DFT results

Mg2Cu3Au in R-3m
functional: SevenNet-0 (machine-learned potential)
elastic stiffness c44: 27.87 GPa